Computed values

the reaction AlH* → Al* + H* on Al-terminated D023-ZrAl3(110) was studied in harmonic transition-state theory on r2SCAN+rVV10//rev-vdW-DF2 (remark: the same calculation in rev-vdW-DF2 missed its lab check on barriers), where its lg(k<sub>fwd</sub>/s⁻¹) at 200 °C equals 7.6, its lg(k<sub>fwd</sub>/s⁻¹) at 300 °C equals 8.5, its lg(k<sub>fwd</sub>/s⁻¹) at 400 °C equals 9.2 and its log₁₀(k_−1/s⁻¹), reverse step, per site with θ = 1 for each reacting adsorbate, T = 300 °C equals 7.1.
A C atom (bonded to 2 H, C and Zn, and to Zr of the surface) of intact adsorbed ZnEt2 on monoclinic ZrO<sub>2</sub>(-111) hydroxylated to 4.5 bridged OH groups/nm² (areal coverage of 0.75 per square nanometer) was studied in PBEsol ΔSCF on r2SCAN+rVV10 geometries (remark: its lab check passed, but had no case like this; a bond of the surface opens), where its C 1s binding energy (referenced to the vacuum level of the adsorbate-free surface, calibrated to one measured line) equals 288.38 eV.
Zn on Al's site next to Zr on Al's site in wurtzite AlN in P63mc (in its lowest form at each charge) was studied in HSE06 hybrid DFT (remark: not checked against measurements), where its E<sub>f</sub>(strained) − E<sub>f</sub>(unstrained) for q = +1 at E<sub>F</sub> = E<sub>VBM</sub>, hydrostatic ΔV/V<sub>0</sub> = -1.5% equals 246 meV, its E<sub>f</sub>(strained) − E<sub>f</sub>(unstrained) for q = +1 at E<sub>F</sub> = E<sub>VBM</sub>, hydrostatic ΔV/V<sub>0</sub> = +1.5% equals -241 meV, its E<sub>form</sub>(ε<sub>biax</sub> = -2%) − E<sub>form</sub>(ε<sub>biax</sub> = 0), (001) plane, q = +1, E<sub>F</sub> = E<sub>V</sub> equals 514 meV, its E<sub>form</sub>(ε<sub>biax</sub> = +2%) − E<sub>form</sub>(ε<sub>biax</sub> = 0), (001) plane, q = +1, E<sub>F</sub> = E<sub>V</sub> equals -512 meV, its strain-induced shift in formation energy for the lowest-energy defect orientation, uniaxial stress along [100], -1% strain, q = +1, E<sub>F</sub> = E<sub>VBM</sub> equals 84 meV and its strain-induced shift in formation energy for the lowest-energy defect orientation, uniaxial stress along [100], +1% strain, q = +1, E<sub>F</sub> = E<sub>VBM</sub> equals -92 meV.
A metal with a share of the trapped electrons at an O vacancy (charge 0) in amorphous indium-gallium oxide (3:1 In:Ga) was studied in r2SCAN meta-GGA (remark: such values missed their lab check, which had only other elements; a learned potential made the glass; most sites may ionize in a larger cell; some sites aren't minima in HSE06; some sites include a lasting rearrangement of the glass), where its ¹¹⁵In NMR quadrupolar coupling magnitude abs(C_Q), averaged over 36 In sites equals 213 MHz, its unsigned quadrupolar coupling C_Q of the ¹¹⁵In nucleus, lowest value among 36 sites where the species is In equals 87 MHz, its upper end of the range of ¹¹⁵In C_Q magnitudes at 36 indium sites equals 392 MHz, its spread (1 s.d.) in the absolute value of the nuclear quadrupole coupling constant C_Q of ¹¹⁵In among 36 sites where the atom is indium equals 70 MHz, its average absolute ¹¹⁵In quadrupole coupling constant C_Q for the 5 sites where In is bonded to 3 O equals 300 MHz and its average absolute ¹¹⁵In quadrupole coupling constant C_Q for the 17 sites where In is bonded to 4 O equals 202 MHz.
A gain peak (mostly the antisymmetric C-H stretch of CH3 bonded to N) in the infrared difference spectrum (after less before, reacting groups only, field normal to the surface, 20 cm-1 line width) of the step NMe2* → MeN=CH2* + H* (earlier: NMe2 is adsorbed alone) on clean Ru(0001) surface (lateral cell size 1.0 nm²) was studied in r2SCAN+rVV10 (remark: such values missed their lab check in r2SCAN+rVV10; the product may have lower forms), where its ν̃_harm equals 3016 1/cm.
the aqueous Ga(OH)F(H<sub>2</sub>O)-OGa(OH)<sub>2</sub>(H<sub>2</sub>O) + H<sub>3</sub>PO<sub>4</sub> reaction (Ga–O cleavage, Ga<sub>2</sub>O<sub>3</sub> cluster model) (3 added explicit waters, c(etchant) = 1 mol/L, via initial addition of the new group to the metal) was studied in PBE0-D3(BJ)/SMD//B3LYP-D4 (remark: this method missed its lab check; the metal has fewer neighbors than in many solids, so may react far more easily than its film; the metal may hold too few waters; ωB97M-V's barriers on metals are below measured ones; forms with a further bridge, which can be much lower, were left out), where its largest free energy barrier at 25 °C measured from the reactants or any preceding minimum equals 48.6 kJ mol⁻¹ and its decadic logarithm of the Eyring–Polanyi rate per bond in s⁻¹ at 25 °C with etchant at 1 mol dm⁻³ equals 4.3.
Within HSE06 hybrid DFT, an In vacancy near the interface of Al<sub>2</sub>O<sub>3</sub> on cation-terminated In<sub>0.5</sub>Ga<sub>0.5</sub>As(001) (0.3 Å in from the Al<sub>2</sub>O<sub>3</sub>-covered, cation-terminated bottom (001) surface of In<sub>0.5</sub>Ga<sub>0.5</sub>As, interface 2, site coordinated to 2 As and 3 O) (remark: one site in one model) is found to have a net magnetic moment (spin only) in charge state 0 of 1 μ_B, a shortest As–As internuclear distance across the vacancy with defect charge q = 0 of 2.41 angstrom and a Hirshfeld spin population of the most spin-polarized atom, As, charge state 0 of 0.57 μ_B.
cubic RuSi in Pm-3m, no. 221 (relaxed [100] tensile loading at a fixed hydrostatic pressure of 4 GPa, with the pressurized crystal as the stress and strain reference) was studied in r2SCAN meta-GGA (remark: past the first instability in r2SCAN), where its length of the most stretched Ru–Ru bond at 8.8% tensile strain equals 3.153 angstrom, its length of the most stretched Ru–Ru bond at 10% tensile strain equals 3.190 angstrom, its length of the most stretched Ru–Ru bond at 10.9% tensile strain equals 3.215 angstrom, its length of the most stretched Ru–Ru bond at 12.5% tensile strain equals 3.262 angstrom and its length of the most stretched Ru–Ru bond at 15% tensile strain equals 3.335 angstrom.
Within transition-state theory on HSE06-D3(BJ)//r2SCAN+rVV10 with a ωB97M-V cluster correction, the etch step (*N)2(*NH)SiCl + Cl2(g) → (*N)(*NH)SiCl2 + *NCl (Cl2 breaking the Si-N back bond (to *N)) on (0001) face of beta-Si<sub>3</sub>N<sub>4</sub> carrying 6.0 NH<sub>2</sub> and 6.0 NH groups per square nanometer (periodic slab with a lateral area of 1.50 nm²) (remark: r2SCAN+rVV10 missed its lab check on barriers; a lower path may exist) is found to have a log10 of the reaction rate per free site in s⁻¹ from the gas phase at 1 Torr and 25 °C of -51.0, a log10 of the reaction rate per free site in s⁻¹ from the gas phase at 1 Torr and 250 °C of -28.5, a log10 of the reaction rate per free site in s⁻¹ from the gas phase at 1 Torr and 600 °C of -16.3, a base-10 logarithm of the first-order rate constant in s⁻¹ for reaction of the adsorbed reactant at 25 °C of -48.0, a base-10 logarithm of the first-order rate constant in s⁻¹ for reaction of the adsorbed reactant at 250 °C of -22.2 and a base-10 logarithm of the first-order rate constant in s⁻¹ for reaction of the adsorbed reactant at 600 °C of -8.5.
The added Co atom (originally bonded to 4 Cl) carrying 2 I (the surface has 2 Cl fewer) on (10-14) CoCl<sub>2</sub> with one additional CoCl<sub>2</sub> unit (lateral cell area of 1.49 nm²) was studied in r2SCAN+rVV10, where its q<sub>Bader</sub>(Co) equals 0.89 e, its total Bader charge on the ligands equals -0.74 e, its Co atom outward displacement equals 0.30 angstrom, its shortest Co-surface bond distance, d<sub>min</sub> equals 2.20 angstrom and its number of remaining Co–surface bonds equals 2.
oxygen-deficient, lanthanum-doped HfO<sub>2</sub> in the tetragonal P42/nmc structure (compensating vacancies on 1.56% of O sites, dopants on 6.25% of cation sites and filling one by one the adjacent cation layers stacked along b of the polar cell) (fully relaxed Hf<sub>30</sub>La<sub>2</sub>O<sub>63</sub> supercell) was studied in r2SCAN+rVV10 (remark: this method missed its lab check; the tetragonal cell is distorted, and is tetragonal only on average), where its energy relative to the polar orthorhombic Pca2_1 phase equals 30.1 meV per formula unit.
The reaction O-H* + SbCl3 → O-SbCl2* + HCl (first ligand exchange) on α-cristobalite SiO2(101) with 4.9 single silanols per nm² (1.63 nm² cell) was studied in transition-state theory on r2SCAN+rVV10 (remark: this method missed its lab check on barriers; the products lie above the transition state), where its log10 of the reaction rate per free site in s⁻¹ from the gas at 1 Torr and 100 °C equals 0.8, its log10 of the reaction rate per free site in s⁻¹ from the gas at 1 Torr and 200 °C equals 0.7, its log10 of the reaction rate per free site in s⁻¹ from the gas at 1 Torr and 300 °C equals 0.6, its log10 of the reaction rate per free site in s⁻¹ from the gas at 1 Torr and 400 °C equals 0.6, its log₁₀ of the first-order rate constant for reaction from the adsorbed state, in s⁻¹, at 100 °C equals 4.2 and its log₁₀ of the first-order rate constant for reaction from the adsorbed state, in s⁻¹, at 200 °C equals 5.8.
Within detailed balance with unit sticking on rev-vdW-DF2, CO2 adsorbed on Al/Cu-terminated θ-CuAl2(101) (remark: this method missed its lab check on binding energies) is found to have a log10 of the desorption rate constant in s⁻¹ at 200 °C of 8.8, a log10 of the desorption rate constant in s⁻¹ at 300 °C of 10.1 and a log10 of the desorption rate constant in s⁻¹ at 400 °C of 11.0.
Within RPBE on rescaled r2SCAN geometries, S bound to the Sc vacancy in cubic AlSc in Pm-3m, no. 221 (7 Sc and 3 Al around S, one Al hop giving V_Al + Al_Sc, vacancy E<sub>f</sub> included, relative to S in S<sub>2</sub>(g) and removed Sc in its elemental phase) (remark: not checked against measurements) is found to have a solution energy without ZPE correction of -0.14 eV and a zero-point-corrected dissolution energy (zero-point term from r²SCAN) of -0.12 eV.
Within GGA-PBEsol, H diffusion in bulk bcc W (remark: the same calculation in r2SCAN missed its lab check) is found to have a substitutional H energy relative to the most stable H site there of 2.12 eV and an energy of interstitial H above the most favourable H configuration there of 0.00 eV.
Within HSE06 hybrid DFT, Au on a lattice site complexed with Ga on a lattice site in diamond cubic Si (net spin moment: 1 μB for charge -1, 0 μB for charge -2) (remark: such values missed their lab check) is found to have a reorganization energy in charge state -1, from the optimized geometry of charge state -2 of 0.14 eV, a dimensionless Huang–Rhys coupling constant S for the defect relaxing in charge state -1 from its charge -2 geometry of 9.4, an effective mode energy in charge state -1, one-dimensional -1/-2 configuration coordinate of 15 meV, a reorganization energy in charge state -2, from the optimized geometry of charge state -1 of 0.13 eV, a dimensionless Huang–Rhys coupling constant S for the defect relaxing in charge state -2 from its charge -1 geometry of 9.1 and an effective mode energy in charge state -2, one-dimensional -1/-2 configuration coordinate of 15 meV.
Within r2SCAN+rVV10, a parallel bilayer of H-WTe2 on GaS in AbbA BcB stacking (stacking sequence read from the bottom up, capital letters denote anions, lattice-matched by strain) (remark: not checked against measurements) is found to have a VBM at K relative to the vacuum level above of -4.900 eV, a layer 1 character of the valence-band maximum (bottom layer = 1) of 0.00 %, a layer 2 character of the valence-band maximum (bottom layer = 1) of 100 %, a K-point conduction-band minimum (CBM) measured from the upper-surface vacuum level of -3.791 eV, a CBM weight on layer 1 from the bottom of 0.00 % and a CBM weight on layer 2 from the bottom of 100 %.
Within r2SCAN+rVV10, Mn_Ni at the CSL interface between NiAl(110) and bilayer graphene (solute on the Ni site of highest compression, interfacial coverage 1 atom / 1.04 nm², surface cells matched 9:20, rotation 30°, graphene strained 0.8% and -1.2%) (remark: not checked against measurements; an idealized interface, with no sites tried inside the graphene) is found to have a segregation energy relative to a substitutional site in bulk NiAl (negative = favorable segregation) of -0.20 eV.
Within HSE06 hybrid DFT, N on O's site near the interface of SiO2 on the polar faces of Al0.25Ga0.75N (2.2 Å into the amorphous SiO2 from interface 1, the metal face, (0001), of Al0.25Ga0.75N against SiO2, at a site bonded to 2 Si) (remark: one site in one model) is found to have a net magnetic moment (spin only) in charge state -2 of 1 μ_B, a closest-neighbor bond length of the N atom, to Si, charge state -2 of 1.729 angstrom, an IAO partial charge on N (charge state -2) of -1.10 e and a Hirshfeld spin population of the most spin-polarized atom, Ga, charge state -2 of 0.47 μ_B.
Within LAK on r2SCAN geometries, a Ga atom (bonded to 5 O at 1.87 to 2.13 Å) in a-InGaZnO (In:Ga:Zn = 1:4:1) (undefected host, quenched structure no. 5) (remark: such values missed their lab check; a learned potential made the glass) is found to have a C_Q (e²qQ/h) of ⁷¹Ga of -13.3 MHz.
Within r2SCAN+rVV10, Zr/Au(111) (single adatom) (remark: this method missed its lab check on barriers; the adatom is metastable, as it's lower once it enters or rearranges the surface) is found to have a lowest-barrier direction's hop activation energy of 0.066 eV and a barrier for replacement of a surface-layer atom by the adatom (exchange process) of 0.263 eV.
Within r2SCAN-D4/SMD//B3LYP-D4 with no outer waters, the aqueous conversion of [Fe(C3H4N2)2(OH)(H2O)3]²⁺ (octahedral, sextet, ligand bound by 2 ring N, protonated at ring N ×2) to [Fe(C3H4N2)2(OH)(H2O)2]²⁺ (trigonal bipyramidal, sextet, ligand bound by 2 ring N, protonated at ring N ×2) (balanced by liquid water; ligand, in any protonation state: imidazole) (remark: not checked against measurements) is found to have a standard Gibbs energy difference (products − reactants) at 25 °C of 15.6 kJ mol⁻¹.
Within RPBE-D3(0) on r2SCAN+rVV10 geometries, one Se atom on free-standing graphene with a divacancy whose 4 rim atoms are replaced by O (remark: r2SCAN+rVV10 missed the one such barrier measured; bonds of the sheet break open; the atom probably desorbs more easily than it passes; partly strain, at r2SCAN+rVV10's lattice constant) is found to have a sheet-crossing barrier E<sub>b</sub> referenced to the landing site of 2.18 eV.
Within r2SCAN on r2SCAN+rVV10 geometries, one NO molecule in a-TiSi<sub>2</sub>O<sub>6</sub> (deepest energy well in a single cell, centered 2.92 Å from the closest atom of the undisturbed matrix, with a closest contact of 2.69 Å between N and O) (remark: not checked against measurements; a learned potential made the glass; the search can miss sites where the gas takes an electron or reacts) is found to have a solution energy E<sub>sol</sub> (gas-phase reference, negative = bound) of -0.15 eV.